{"compound": "reaction SiH4* + Cl* → SiH3* + HCl* on Si-terminated ZrSi2(021) (axes c < a < b)", "method": "RPBE//rev-vdW-DF2", "remark": "not checked against measurements", "ΔEr (each adsorbed species calculated separately) [eV]": 0.62}
{"compound": "gas-phase dissociative ionization e⁻ + Ru(allyl)Br(CO) → Ru(allyl)Br + CO⁺ + 2 e⁻", "method": "ωB97M-V//ωB97X-D3(BJ)", "remark": "not checked against measurements", "thermodynamic energy threshold E_thr at 0 K [eV]": 15.99}
{"compound": "monoclinic hafnium oxide", "space_group": "P2₁/c, No. 14", "system": "P atom occupying an O lattice site, at the O site with 4 Hf neighbors (average distance 2.20 Å), spin moment 0 μB in the +3 charge state and 1 μB in the +2 charge state, with the +2 charge state in a metastable structure", "method": "HSE06", "remark": "it has rearranged away from the named sites; one charge is never the lowest (negative U); such energies were too low in their lab check", "vertical emission energy for radiative capture of an electron by the defect in charge state +3 [eV]": 0.22, "Franck-Condon photoionization energy for electron release from charge +2 [eV]": 2.40}
{"compound": "Se-doped InP (F-43m, 3.1×10²⁰ cm⁻³, 1.56% of P sites substituted)", "system": "regular array of uncharged dopant atoms, r2SCAN+rVV10-optimized cell of the undoped host, spin-orbit effects omitted", "method": "r2SCAN", "remark": "not checked against measurements", "doping-induced valence band edge shift (aligned at the host cores) [eV]": -0.028, "retained spectral weight at the valence band maximum (VBM) [%]": 99, "percentage contribution of selenium to the valence band maximum (VBM) [%]": 0.6, "dopant-induced CB edge shift (host-core reference) [eV]": -0.047, "retained spectral weight at the conduction band minimum (CBM) [%]": 99, "fraction of the conduction band edge state on selenium [%]": 0.9}
{"compound": "the reaction CNH2* → NH2* + C* on Ru(10-11)", "method": "optB88-vdW//rev-vdW-DF2", "remark": "not checked against measurements", "ΔEr (each adsorbed species calculated separately) [eV]": -0.74}
{"compound": "surface reaction EtCpH(ads) → EtCp(ads) + H(ads) on Co(0001)", "system": "EtCpH: 1-ethylcyclopentadiene", "method": "r2SCAN+rVV10//rev-vdW-DF2", "remark": "the same calculation in rev-vdW-DF2 missed its lab check", "forward barrier Ea,fwd, referenced to the adsorbed reactant [eV]": 0.35, "ETS − E(gas-phase reactant) [eV]": -1.58}
{"compound": "the reaction CoCp2* → Co(cyclo[CCHCHCHCH])(Cp)* + H* on Co/Si-terminated CoSi(100)", "method": "r2SCAN+rVV10//rev-vdW-DF2", "remark": "this method puts whole depositions too far uphill; the energy of spin polarization is rev-vdW-DF2's; the slab's lower magnetic state isn't used", "ΔEr (each adsorbed species calculated separately) [eV]": -1.45}
{"compound": "hydroxylated α-cristobalite SiO₂(101) (single silanols, 4.9 OH/nm²)", "system": "reaction O-H* + SiMeCl3 → O-SiMeCl2* + HCl (first ligand exchange), in-plane supercell area of 1.63 nm²", "method": "r2SCAN+rVV10", "remark": "this method missed its lab check on barriers", "Ea (from the adsorbed state) [eV]": 0.83, "transition-state energy relative to the separated reactants [eV]": 0.33, "reverse activation energy relative to the adsorbed products [eV]": 1.25, "effective activation barrier E_eff (maximum height of any state above any preceding state, desorption included) [eV]": 0.83}
{"compound": "InGaZnO₄ (amorphous)", "system": "O atom (bonded to 1 In, 1 Ga and 1 Zn; 3.59 Å from the defect) at an O vacancy holding two H (charge +2; as one H on metal and a hydroxyl; the missing O was bonded to 3 In and 1 Ga; nearest metals In at 2.1 Å, In at 2.2 Å, Ga at 2.3 Å, In at 2.4 Å and Ga at 3.4 Å)", "method": "r2SCAN", "remark": "such values missed their lab check; a learned potential made the glass", "¹⁷O quadrupole coupling constant (C_Q) [MHz]": 4.76, "EFG asymmetry parameter η": 0.38}
{"compound": "cubic gallium arsenide (GaAs)", "space_group": "F4̄3m, No. 216", "system": "substitutional Ge on the Ga site at the (111) intrinsic stacking fault, net charge +1 e", "method": "r2SCAN (VASP)", "Bader charge on Ge at the site closest to the fault plane [e]": 0.5, "minimum Ge–As separation for the site nearest the fault plane [angstrom]": 2.460, "off-center displacement of Ge at the site closest to the fault plane [angstrom]": 0.00, "QTAIM charge of Ge at a site remote from the fault [e]": 0.5, "shortest Ge–As bond length far from the fault [angstrom]": 2.460, "off-site shift Δr(Ge) at a site remote from the fault [angstrom]": 0.01}
{"compound": "perovskite SrTiO3 with 2 Al for Ti and 1 O vacancy in 8 formula units", "system": "lowest arrangement found, stress-free, space group Amm2", "method": "DD-PBE0 on r2SCAN+rVV10 geometries", "remark": "not checked against measurements; its symmetry isn't settled", "calculated band-gap energy [eV]": 3.25}
{"compound": "the gas-phase dissociation Mg(OH)(OiPr) → Mg(OiPr) + OH", "method": "PBE0-D3(BJ)//ωB97X-D3(BJ)", "remark": "not checked against measurements", "dissociation energy at 0 K [eV]": 4.36}
{"compound": "silicon-I", "system": "substitutional Co, total magnetic moment 2 μB for q = -1 and 3 μB for q = -2", "method": "DD-r2SCAN", "remark": "from an extrapolated curve; such barriers missed their lab check, and real ones can be far lower", "classical thermal barrier for hole capture from the 1D configuration-coordinate model, starting charge state -2 [eV]": 1.56}
{"compound": "hydrogen-covered (100) face of Si₀.₅Ge₀.₅ (2×1 phase, one H bound to each dimer atom)", "system": "band of the bend of SiH bonded to three Ge (mixed with the bend of SiH bonded to two Ge and Si; 2 modes per cell) at the reacting site before the step Si-H* + Hf(NMe2)4 → Si-Hf(NMe2)3* + HNMe2, in-plane cell area of 1.2 nm²", "method": "r2SCAN+rVV10", "remark": "one random arrangement of the alloy", "share of the assigned vibration in the band [%]": 76}
{"compound": "amorphous Si3N4 with 4.3 NH2 and 4.3 NH per nm², carrying the product of N-H* + Ru(C6H6)(chd) → N-Ru(C6H6)(chd·H)*", "system": "reaction Ru(C6H6)(chd·H)* + H2 → Ru(chd·H)(H2)* + C6H6 (with the co-reactant's H-H bond parted), 1.16 nm² supercell, gas pressure 10 Pa", "method": "transition-state theory on rev-vdW-DF2//r2SCAN+rVV10", "remark": "not checked against measurements; a lower path may exist; its edge-sharing tetrahedra may be unusually reactive; one patch of a glass that a learned potential made; the precursor's own reaction is doubtful; the slab has a lower form", "common logarithm of the net per-site reaction rate in s⁻¹ at 150 °C, competition from other reactions ignored": -1.9, "common logarithm of the net per-site reaction rate in s⁻¹ at 250 °C, competition from other reactions ignored": -1.0, "common logarithm of the net per-site reaction rate in s⁻¹ at 350 °C, competition from other reactions ignored": -0.3, "common logarithm of the net per-site reaction rate in s⁻¹ at 450 °C, competition from other reactions ignored": 0.2}
{"compound": "Cu (111), bare", "system": "tetrakis(dimethylamido)hafnium adsorbed on a full inhibitor layer of butyl(dimethylamino)dimethylsilane (bound by SiMe2(nBu)(NMe2) → SiC8H20N* + ½ H2; 1.3 per nm²), less one molecule per cell,, 1.48 nm² supercell, gas pressure 10 Pa", "method": "transition-state theory on optB88-vdW//r2SCAN+rVV10", "remark": "not checked against measurements; with estimated vibrations", "log10 of the equilibrium fractional coverage of the molecular (non-dissociated) precursor state at 250 °C, ignoring its reactions": -5.9}
{"compound": "organosilica glass (SiCOH) with equimolar CH3 and Si (model composition Si₂₂C₂₂O₃₃H₆₆)", "system": "one CH4 molecule, most favorable site in one cell, center to nearest glass atom 2.81 Å before insertion, shortest contact after insertion 2.43 Å for H–H, no thermal motion", "method": "r2SCAN+rVV10", "remark": "the glass is a bond-switching model", "highest harmonic frequency from the guest-only partial Hessian [1/cm]": 3130, "2nd highest harmonic eigenfrequency of the guest with the glass immobilised [1/cm]": 3130, "harmonic wavenumber ν̃ of the 3rd highest guest mode in a rigid glass matrix [1/cm]": 3120, "rigid-host harmonic frequency ω of guest mode 4 (in descending order of frequency) [1/cm]": 3000, "rigid-host harmonic frequency ω of guest mode 5 (in descending order of frequency) [1/cm]": 1540, "rigid-host harmonic frequency ω of guest mode 6 (in descending order of frequency) [1/cm]": 1540}
{"compound": "the transition state in the aqueous cleavage of the Hf-N bond of Hf(OH)3-NHHf(OH)3 (a cluster model of the oxidised surface of a nitride of Hf) by water", "system": "3 further explicit waters, in pure water, hydrolysis; at this point: Hf-N breaks", "method": "B3LYP-D4/C-PCM", "Hf–N_LG distance (LG: leaving group) [angstrom]": 3.402, "modulus of the imaginary frequency ωi [1/cm]": 96}
{"compound": "Σ53 (6-41)[11-2] symmetric tilt grain boundary in rock-salt TiN", "method": "PBEsol + Landauer transport", "remark": "the same calculation in r2SCAN missed its lab check on pure metals' clean boundaries", "area-specific resistance [fΩ m²]": 0.980, "mean probability of electron backscattering at the interface [%]": 55.2, "Landauer conductance per unit cross-sectional area [×10¹⁵ S/m²]": 0.5631}
{"compound": "gas-phase dissociative ionization e⁻ + VCp → V⁺ + Cp + 2 e⁻", "method": "B2GP-PLYP-D3(BJ)//ωB97X-D3(BJ)", "remark": "not checked against measurements", "thermodynamic energy threshold E_thr at 0 K [eV]": 10.18}
{"compound": "gas-phase dissociation SnMe(CF3) → Sn(CF3) + CH3", "method": "ωB97M-V//ωB97X-D3(BJ)", "remark": "not checked against measurements", "dissociation energy at 0 K [eV]": 2.43}
{"compound": "an isolated pair of neutral Na and Cs atoms", "system": "lowest electronic state found, spin-unrestricted", "method": "scalar-relativistic r2SCAN", "⟨S²⟩ at 0.2 Å": 0.00, "⟨S²⟩ at 0.25 Å": 0.00, "⟨S²⟩ at 0.3 Å": 0.00, "⟨S²⟩ at 0.4 Å": 2.01, "⟨S²⟩ at 0.45 Å": 6.01, "⟨S²⟩ at 0.5 Å": 6.02}
{"compound": "the first transition state in the aqueous cleavage of the Si-N bond of Si(NHSiH3)2(OH)-NHSiH3 (a cluster model of silicon nitride) by water (helped by H2PO4⁻)", "system": "3 further explicit waters, etchant at 1 mol/L, associative path; at this point: Si-O forms", "method": "B3LYP-D4/C-PCM", "Si–N_LG distance (LG: leaving group) [angstrom]": 1.825, "modulus of the imaginary frequency ωi [1/cm]": 84, "forming Si–O bond distance [angstrom]": 2.462, "∠(forming bond, bond to LG) [deg]": 79}
{"compound": "clean (110) surface of InP", "system": "reaction SiH4(g) → SiH3* + H* (dissociative adsorption; SiH3 goes to the P atom and H to the In atom) at two top atoms that surface each other across a trough (bare In and bare P), in-plane supercell area of 1.47 nm²", "method": "HSE06-D3(BJ)//r2SCAN+rVV10", "remark": "r2SCAN+rVV10 missed its lab check on barriers", "Ea (from the adsorbed state) [eV]": 0.32, "transition-state energy relative to the separated reactants [eV]": -0.13, "ΔE‡_rev [eV]": 0.35, "overall kinetic barrier (largest E_later − E_earlier over all pairs of states) [eV]": 0.32}
{"compound": "reaction [Ru(H₂O)₆]²⁺ + C₃H₃N₂⁻ ⇌ [Ru(C₃H₄N₂)(OH)(H₂O)₄]⁺ + H₂O in aqueous solution", "system": "ligand, in any protonation state: imidazole", "method": "ωB97M-V/SMD//B3LYP-D4 with 12 explicit outer waters plus a DLPNO-CCSD(T) correction found without them", "remark": "the same calculation in ωB97M-V/SMD missed its lab check; the method's mean absolute error on like measurements is 2.3 log units; a structure keeps a stray imaginary mode", "decadic logarithm of the complexation constant at 25 °C": 18.0}
{"compound": "α-alumina", "system": "complex formed by a C atom occupying an O lattice site and a Zr atom occupying an Al lattice site, C1-symmetric defect with net charge -1", "method": "PBEsol at r2SCAN's lattice", "mean C–Al distance (defect C to 2 Al neighbours) [angstrom]": 1.871}
{"compound": "bare CoSi2(111), ending in a Si-Co-Si trilayer", "system": "surface Si atom (bonded to 3 Co, and to O of the adsorbate; 0.1 Å above the adsorbate-free surface's top heavy atom) beside intact adsorbed HCHO, coverage 0.91 per nm²", "method": "r2SCAN on r2SCAN+rVV10 geometries", "Bader effective charge of silicon in the ground state [e]": 1.09, "Bader charge of Si with the core hole (hole charge included) [e]": 0.37}
{"compound": "dissociative electron ionisation of isolated AlCl₂(NCO) (products: AlCl₂, NCO⁺, 2 e⁻)", "method": "B2GP-PLYP-D3(BJ)//ωB97X-D3(BJ)", "remark": "not checked against measurements", "thermodynamic energy threshold E_thr at 0 K [eV]": 16.98}
{"compound": "the gas-phase dissociative electron attachment e⁻ + GaMe2Et → GaMeEt + CH3⁻", "method": "PBE0-D3(BJ)//ωB97X-D3(BJ)", "remark": "not checked against measurements", "thermodynamic energy threshold E_thr at 0 K [eV]": 3.18}
{"compound": "tetragonal molybdenum disilicide (MoSi₂)", "space_group": "I4/mmm, No. 139", "system": "Au atom occupying a Mo lattice site", "method": "r2SCAN", "remark": "not checked against measurements; may not be converged with the cell's size", "E_sol(Au), μ_Au = E_bulk(Au), μ_Mo = E_bulk(Mo) [eV]": 4.30}
{"compound": "H₃PO₄ attack on a Ga(OH)₂(H₂O)-AsH₂ cluster representing GaAs with Ga–As bond rupture in aqueous medium", "system": "2 additional explicit water molecules, 1 M etchant, pathway in which the metal first binds the incoming group", "method": "r2SCAN-D4/SMD//B3LYP-D4", "remark": "this method missed its lab check; the metal has fewer neighbors than in many solids, so may react far more easily than its film; the metal may hold too few waters; ωB97M-V's barriers on metals are below measured ones", "ΔG‡ at 25 °C (maximum rise in G from the reactants or any prior minimum) [kJ/mol]": 54.9, "base-10 logarithm of the per-bond Eyring rate in s⁻¹ at 25 °C and an etchant concentration of 1 mol L⁻¹": 3.2}
{"compound": "gas-phase reaction SiMeCl3 + NH3 → SiCl3(NH2) + CH4", "method": "PBE0-D3(BJ)", "remark": "not checked against measurements; the barrier from the reactants' complex may be much higher", "ΔH^‡ at 298 K for one step, referenced to isolated reactants [kJ/mol]": 190.9, "activation entropy ΔS‡ at 298 K and 1 bar, elementary step, referenced to the isolated reactants [J/(mol K)]": -147}